DFT results

1. vacancy-compensated antipolar Pbca-ZrO$_2$ (6.25 cation% Y, 3.12 cation% Ce, 1.56% of O sites vacant), stress-free, one quasi-random Zr29Y2CeO63 cell: r2SCAN (remark: not checked against measurements) computed band gap (counting any defect levels) 2.32 eV